ScRh3C [Pm-3m]
functional: SevenNet-l3i5 (machine-learned potential)
heat of formation: -0.54 eV atom⁻¹

cubic NaPb<sub>2</sub>S<sub>6</sub>I [Fm-3m, No. 225]
functional: SevenNet-0 (machine-learned potential)
heat of formation: 0.25 eV atom⁻¹

cubic MnCoAlSn [F-43m, No. 216]
functional: PBEsol
remark: doubtful: it includes the strain energy of another functional's geometry
heat of formation: 0.17 eV atom⁻¹

orthorhombic La<sub>2</sub>Sc<sub>3</sub>N<sub>5</sub> [Immm, No. 71]
functional: PBE
remark: doubtful: it includes the strain energy of another functional's geometry
heat of formation: -1.53 eV atom⁻¹

Mo9PtRuCu [P4mm]
functional: MACE-MPA-0 (machine-learned potential)
heat of formation: 0.10 eV atom⁻¹

monoclinic CaMg<sub>2</sub>Al<sub>2</sub> [Cm, No. 8]
functional: PBE
heat of formation: -0.08 eV atom⁻¹

orthorhombic MgZn<sub>2</sub>S<sub>3</sub> [Imm2, No. 44]
functional: MACE-MPA-0 (machine-learned potential)
heat of formation: -1.01 eV atom⁻¹

In4AlN3P2 [R3m]
functional: revPBE
heat of formation: -0.03 eV atom⁻¹